| Crystal | System | Method | Remark | Result |
|---|---|---|---|---|
| 3C-GaP | diffusion of interstitial gold, path: the lowest for long-range travel, charge +1 | GGA-PBEsol | not checked against measurements | migration barrier 0.44 eV |
| YAG (Y3Al5O12) | lithium replacing yttrium | DD-RSH-CAM | - | emission width at 300 K (electron capture at charge -1) 0.83 eV |
| solid Ga(CH2SiMe3)3 (CH2SiMe3 has SMILES C[Si](C)(C)[CH2-]) | molecular crystal, space group P-1, Z = 2 in the primitive cell, hypothetical structure based on the In analogue | PBE0-D4//rev-vdW-DF2 | the same calculation in rev-vdW-DF2 missed its lab check on differences between like compounds | sublimation enthalpy at 298 K 93.3 kJ/mol |
| tetragonal (P42/nmc) HfO2:Gd,F with Gd at a cation-site fraction of 12.5% and F at an anion-site fraction of 6.25% | σ = 0, single SQS configuration, Hf28Gd4O60F4 | GGA-PBEsol | the same calculation in r2SCAN+rVV10 missed its lab check; the tetragonal cell is distorted, and is tetragonal only on average | energy relative to the polar Pca21 phase 29.1 meV per formula unit |
| strontium and silicon co-doped zinc blende AlN, 16.7 at.% Sr and 16.7 at.% Si on the cation sublattice | σ = 0, single SQS configuration, Al32Sr8Si8N48 | r2SCAN+rVV10 | - | mean Bader charge of Al 2.48 e; mean Bader charge of Si 3.10 e; mean Bader charge of Sr 1.41 e; mean Bader charge of N -2.40 e |
| short-circuited W(110)/wurtzite AlN(0001)/W(110) capacitor | 8 cation planes thick, bcc W strained to fit the film, abrupt single-domain model, polarized from bottom to top, with one N vacancy in the layer of cation plane 2 from the bottom, one per 42 Å², neutral cell, planes counted from the interface that the polarization points away from | r2SCAN+rVV10 | not checked against measurements | mean cation Bader charge in cation plane 1 2.37 e; mean cation Bader charge in cation plane 2 2.08 e; mean cation Bader charge in cation plane 3 2.39 e; mean cation Bader charge in cation plane 4 2.40 e; mean cation Bader charge in cation plane 5 2.39 e; mean cation Bader charge in cation plane 6 2.40 e |
| aqueous-phase reaction of HF2⁻ with Si(SiH3)F2-SiH3 (Si cluster model) that breaks the Si-Si bond | etchant 1 mol dm⁻³, 1 additional explicit solvent water, associative mechanism | LC-ωPBE-D3(BJ)/SMD//B3LYP-D4 | this method missed its lab check; with so few waters the barrier may be far off | Gibbs energy barrier at 25 °C (largest rise from the reactants or any minimum reached first) 77.7 kJ/mol; log10 of the Eyring rate per bond in s⁻¹ (25 °C, 1 mol/L of etchant) -0.8 |
| surface-hydroxylated (0001) α-Al2O3 (areal density of bridging OH = 15.3 nm⁻²) | Cl atom (in Cl5Ga2; bonded to 2 Ga) of the adsorbed product of the step O-H* + Ga2Cl6 → O-Ga2Cl5* + HCl, areal coverage of 0.73 per square nanometer | r2SCAN ΔSCF on r2SCAN+rVV10 geometries | its lab check passed, but had no case like this; the product may have lower forms | core-level Cl 2p3/2 binding energy (from the vacuum level of the adsorbate-free surface, calibrated to one measured line) 203.11 eV |